[PBEsol+DMFT] Ba2CoAuN (#123), pressure: 4.5 GPa: largest persistent d-electron local moment in the paramagnet = 0.579 μ_B, max. d-shell μ_inst = 1.579 μ_B, quasi-particle mass in units of the bare band mass = 1.668